Simulation summary

With ωB97M-V/SMD//B3LYP-D4 with no outer waters, we obtain for [TeCl₃(OH)(H₂O)] in water (spin singlet, distorted square-pyramidal coordination) a Te IAO atomic charge of 1.79 e, a mean partial charge per chlorine ligand in the intrinsic atomic orbital basis of -0.50 e, a hydroxide ligand IAO charge of -0.41 e, a sum of IAO atomic charges over the coordinated water molecule of 0.14 e and a q_IAO(most positive H) of 0.438 e. With r2SCAN, we obtain for the F dopant at the O site of amorphous In-Zn-O with cation ratio In:Zn = 1:2 (O site, original bond lengths 1.88 Å (Zn), 2.03 Å (In), 2.05 Å (In)) (remark: a learned potential made the glass; not checked against measurements; one site in one model) an O vacancy filling energy relative to ½F₂ (q = 0 empty, q = +1 filled, EF at the CBM, negative if exothermic) of -4.14 eV and an O vacancy filling energy relative to ½F₂ (q = +2 empty, q = +1 filled, EF at the CBM, negative if exothermic) of -4.79 eV. Calculations on wurtzite AlN co-doped with Ca (16.7% of cation sites) and Ta (8.33% of cation sites) (no applied stress, one SQS realization with cell contents Al₃₆Ca₈Ta₄N₄₈, uniformly poled (one domain)) with r2SCAN (remark: not checked against measurements) yield an e33 of 1.57 C m⁻², an e31 of -0.52 C m⁻², an e15 of -0.37 C m⁻² and an effective piezoelectric stress coefficient e31,f of a clamped film of -1.21 C m⁻². Calculations on an H atom (of a hydroxyl; nearest O at 0.972 and 2.03 Å; its O has Zn at 1.97 Å (which has 4 O), Zn at 1.99 Å (5 O)) at interstitial H (charge +1; as a hydroxyl; nearest metals Zn at 2.4 Å, Zn at 2.5 Å, In at 2.7 Å, Ga at 2.7 Å and Zn at 2.8 Å) in amorphous InGaZnO4 (cooled at 3 K/ps) with HSE06 on r2SCAN geometries (remark: such values missed their lab check, which had only other elements; a learned potential made the glass; includes a lasting rearrangement of the glass) yield a NQCC C_Q for ²H of 0.275 MHz and an electric-field-gradient (EFG) asymmetry η of 0.08. With rev-vdW-DF2, we obtain for Ge in place of one N atom 0.8 Å below the N-terminated ε-TaN(10-11) surface (Ge relaxes off the site) (remark: this method missed its lab check on pure metals) a substitution energy (Ge taken from solid Ge, N returned to gaseous NH3 minus 3/2 H2) of 1.50 eV and an impurity segregation energy, E(this site) − E(same site type 4.8 Å deep) of -4.92 eV. Calculations on gaseous WS (name: tungsten monosulfide) with ωB97X-D3(BJ) (remark: a ground state's spin is unsure) yield a Hirshfeld atomic charge of W of 0.15 e, a Hirshfeld atomic charge of S of -0.15 e, a W Hirshfeld spin population of 2.14 and a S Hirshfeld spin population of -0.14. Calculations on the gas-phase reaction Si(CH3)3(N(CH3)2) → Si(CH2)(CH3)(N(CH3)2) + CH4 with RPBE//PBE0-D3(BJ) (remark: not checked against measurements) yield a ΔH_rxn at 298 K of 161.5 kJ mol⁻¹. With PBE0-D3(BJ)//ωB97X-D3(BJ), we obtain for the gas-phase ion-pair formation e⁻ + LaMeCl2 → LaMeCl⁺ + Cl⁻ + e⁻ (remark: not checked against measurements) a 0 K thermochemical limit for the reaction of 7.30 eV. With HISS, we obtain for Mo on Hf's site in monoclinic HfO2 (P21/c) (net spin 0 μB at charge +2 and 1 μB at charge +1) (remark: such barriers missed their lab check, and real ones can be far lower) a classical thermal barrier for electron capture from the 1D configuration-coordinate model, starting charge state +2 of 2.49 eV. With ωB97M-V//ωB97X-D3(BJ), we obtain for gaseous CF3CH2 (name: 2,2,2-trifluoroethyl radical) (remark: not checked against measurements) an ionisation energy (vertical) of 10.63 eV, an ionization energy (adiabatic, cation rearranged) of 8.87 eV, a vertical first electron affinity of 1.01 eV and a VDE of the anion of 2.08 eV. Calculations on the gas-phase reaction ScF3 → ScF2 + F with ωB97M(2)//PBE0-D3(BJ) (remark: not checked against measurements) yield a ΔH_diss(298 K) of the bond of 651.8 kJ mol⁻¹. With RPBE on rescaled r2SCAN geometries, we obtain for a free-standing 3.05 nm thick (001) film of TiAl (P4/mmm) (indices of the four-atom cell, 15 atomic layers, both faces Al-terminated, 300 K, current along [100]) (remark: not checked against measurements) a ballistic conductance per unit width of 28.3 G₀/nm, a ballistic Landauer conductance per cross-sectional area G/A of 0.712 ×10¹⁵ S/m², a conductance per unit cross section relative to bulk in the ballistic limit of 0.838 and a conductivity normalised by its bulk value at the same constant τ of 0.744. With transition-state theory on rev-vdW-DF2//r2SCAN+rVV10, we obtain for the reaction RuO4 → RuO3* + O* at a full inhibitor layer of hexanethiol (bound by HexSH → C6H13S* + ½ H2; 5.7 per nm²), less one molecule per cell, on bare Ru(0001) surface (1.57 nm² supercell, gas pressure 10 Pa) (remark: not checked against measurements; an unconfirmed saddle; its electronic state is in doubt; the product can fall back, so it assumes a further step that takes 1 s; with estimated vibrations) a log₁₀ of the net reaction rate per surface site (s⁻¹) at 150 °C, side reactions ignored of 3.3, a log₁₀ of the net reaction rate per surface site (s⁻¹) at 250 °C, side reactions ignored of 2.8 and a log₁₀ of the net reaction rate per surface site (s⁻¹) at 350 °C, side reactions ignored of 2.4. With scalar-relativistic MP2, we obtain for the Ga + Zr system (two neutral atoms in free space) (lowest-lying state found, measured from the free-atom dissociation limit) (remark: not checked against measurements) an interaction energy at a separation of 0.9 Å of 216.4 eV, an interaction energy at a separation of 1 Å of 139.3 eV, an interaction energy at a separation of 1.1 Å of 90.67 eV, an interaction energy at a separation of 1.2 Å of 59.26 eV, an interaction energy at a separation of 1.3 Å of 38.85 eV and an interaction energy at a separation of 1.4 Å of 25.53 eV. Calculations on the gas-phase reaction Sn(OH) → Sn + OH with ωB97M-V//PBE0-D3(BJ) (remark: not checked against measurements; spin-orbit coupling is treated only roughly) yield a ΔH_diss(298 K) of the bond of 344.8 kJ mol⁻¹, a Gibbs free energy change of the reaction at 298 K and 1 bar of 317 kJ mol⁻¹, a Gibbs free energy change of the reaction at 500 K and 1 bar of 298 kJ mol⁻¹ and a Gibbs free energy change of the reaction at 700 K and 1 bar of 279 kJ mol⁻¹. With r2SCAN+rVV10, we obtain for the reaction PhNMe2 → C8H10N* + H* (by C-H scission, on the surface's metal atoms; PhNMe2 = N,N-dimethylaniline) on bare TiN(100) (1.16 nm² cell) a dTS(C–H) of the bond cleaved in the reaction of 1.64 Å, a lower bound on the imaginary frequency of the transition state of 782 cm⁻¹ and a zero-point vibrational energy (ZPVE) correction to the transition-state energy vs separated reactants of -0.15 eV. Calculations on decomposition of adsorbed CH₂OH to adsorbed CH₂ and adsorbed OH on the Mo(111) surface with rev-vdW-DF2 yield a TS C···O distance (bond cleavage) of 1.90 Å, a ν_imag of the transition state (magnitude, slab frozen) of 438 cm⁻¹, a Bader charge on the adsorbate in the transition state (net) of -0.78 e and a ZPE correction to the forward barrier of -0.08 eV. With rev-vdW-DF2//r2SCAN+rVV10, we obtain for the etch step *WF4 + *F → WF5(g) (the W is an adatom, and takes F from the terrace) on W(110) with a terrace F coverage of 0.9 nm⁻² (1.13 nm² surface cell) (remark: not checked against measurements; the open-shell product is less sure) an energy of reaction with the products at infinite separation of 4.40 eV, a product desorption energy of 3.76 eV and an energy cost of releasing the gaseous product from its lowest adsorbed form found of 3.84 eV. Calculations on CF3C2H4SH adsorbed on a-Si₃N₄ surface bearing 4.3 NH₂ groups and 4.3 NH groups per nm² (1.16 nm² supercell, gas pressure 10 Pa) with transition-state theory on rev-vdW-DF2//r2SCAN+rVV10 (remark: not checked against measurements; one patch of a glass that a learned potential made; the slab has a lower form) yield a log10 of the equilibrium fractional coverage by the intact molecule at 250 °C, ignoring reactions of -7.3. With ωB97X-D3(BJ), we obtain for gaseous SiMe3(vinyl)⁺ (doublet, cation of: vinyltrimethylsilane) a length of the shortest bond between central Si and ligand C of 1.842 Å, a maximum centre-to-ligand Si–C distance of 1.924 Å, a θ_min(C–Si–C) of 89 degrees and a largest C–Si–C bond angle of 116 degrees. With scalar-relativistic MP2, we obtain for the Cl + Ca system (two neutral atoms in free space) (lowest-lying state found, measured from the free-atom dissociation limit) (remark: not checked against measurements; less sure, as one determinant describes the pair poorly) an interaction energy at a separation of 0.5 Å of 793.2 eV. With HSE06 on r2SCAN+rVV10 geometries, we obtain for Y_Hf–V_O pair at the 180° (010) DW in polar o-phase HfO₂ (Pca2_1) (same tetragonal distortion in both domains, no polar-layer offset, q = +1, complex at nonpolar parent coordinates (0, 0, 0) and (-0.25, -0.25, -0.25), 3-coordinate O site, 53 Å² of DW per complex, DW motion without O leaving its cation tetrahedron) (remark: not checked against measurements) an energy barrier for moving the defect-free domain wall over the same wall area of 0.254 eV. With RPBE, we obtain for W at the coincidence boundary between Mo (110) and Ti (0001) (1.05 nm² of interface per solute atom, supercell with 15:14 surface cells, rotation angle 0.4°, in-plane strains in Ti of 1.4% and -0.6%) (remark: the same calculation in r2SCAN missed its lab check; an idealized interface, with no sites tried inside the Ti; the partner has distorted; a lower, rearranged form isn't counted; the host has moments that may be an artifact) a solute-induced change in the work of separation per solute atom in the Rice-Wang model, solute on the Mo side after fracture (negative = embrittling) of 0.31 eV. Calculations on one In atom on free-standing monolayer h-BN with a single N vacancy (at the transition state for passing through) with r2SCAN+rVV10 yield an energy required to deform the sheet of 7.68 eV. Calculations on a freestanding 4.02 nm (110) film of cubic IrAl (Pm3̄m, No. 221) (19 ML thick) with RPBE on rescaled r2SCAN geometries (remark: this method missed its lab check on elements' work functions) yield a workfunction ϕ of 4.91 eV. With HSE06 band edges on the r2SCAN+rVV10 line-up, we obtain for a shorted parallel-plate capacitor made of (0001)-oriented WZ Al₀.₆₇Sc₀.₃₃N and (111)-oriented, titanium-terminated TiN electrodes (8 cation planes thick, ordered alloy with zigzag chains of the rarer cation, at +1% biaxial strain, rock-salt TiN strained to fit the film, abrupt single-domain model) (remark: this method missed its lab check) an n-type SBH (polarization away from the interface) of 0.94 eV, an electron barrier Φe at the interface with positive bound polarization charge of 1.98 eV, a hole injection barrier at the electrode from which the polarization points away of 3.22 eV and a hole barrier height for polarization directed toward the interface of 2.18 eV. With r2SCAN, we obtain for fluorine trapped by the silicon vacancy in orthorhombic TiSi₂ (Cmcm, No. 63) (most stable of the nonequivalent Si vacancy sites) (remark: not checked against measurements) a base-10 logarithm of the number of vacancies per host atom needed to bind half of the fluorine atoms at 100 °C of -32.8, a base-10 logarithm of the number of vacancies per host atom needed to bind half of the fluorine atoms at 400 °C of -18.4 and a base-10 logarithm of the number of vacancies per host atom needed to bind half of the fluorine atoms at 800 °C of -11.7. With scalar-relativistic LDA, we obtain for the B + Ar system (two neutral atoms in free space) (lowest-lying state found, measured from the free-atom dissociation limit) (remark: not checked against measurements) an interaction energy at a separation of 2.2 Å of 0.074 eV, an interaction energy at a separation of 2.4 Å of -0.056 eV, an interaction energy at a separation of 2.6 Å of -0.104 eV, an interaction energy at a separation of 2.8 Å of -0.110 eV and an interaction energy at a separation of 3 Å of -0.097 eV. With ωB97M-V//r2SCAN+rVV10, we obtain for the etch step (*Si)SiH3 + H2O(g) → *SiH + SiH3(OH)(g) (H2O breaking the last Si-Si back bond) on Si(111) with every top Si atom bearing a single H (1.15 nm² surface cell) (remark: r2SCAN+rVV10 missed its lab check on barriers) a barrier height measured from the adsorbed state of 1.51 eV, a TS energy relative to separated reactants of 1.38 eV, a reverse activation energy from the adsorbed products of 2.12 eV and an overall barrier including desorption (largest rise from any state to a later one) of 1.51 eV. With r2SCAN+rVV10, we obtain for the perovskite polymorph of GdScO₃ ((001) layer biaxially strained by +1%, P21/m space group, pseudocubic a axis no longer than b) (remark: not checked against measurements) a length of lattice vector a of 3.989 Å, a b-axis lattice constant of 3.989 Å, a c of 3.921 Å, a volume per formula unit of 62.30 Å³, an average bond angle at anions shared by neighboring octahedra of 141.1 degrees and a maximum angular distortion of the unit cell from 90° of 2.9 degrees. With r2SCAN, we obtain for Re on Ti's site in amorphous TiN (mean over sites) (remark: not checked against measurements; a learned potential made the glass) a ΔE_sub, reference: bulk Re, bulk Ti of 3.41 eV. With ωB97M-V//ωB97X-D3(BJ), we obtain for gaseous CrO2Br⁻ (triplet, anion of: bromodioxochromium) (remark: the singlet is spin-contaminated, so the true gap is probably about twice this) a triplet-to-singlet electronic energy change of 0.36 eV.